formula	space group	functional	remark	mixing enthalpy with respect to F-43m ZnO and F-43m CdO [meV per atom]
ZnCdO2	P-4m2	DFT-HSE06	doubtful: it includes the strain energy of another functional's geometry	25.69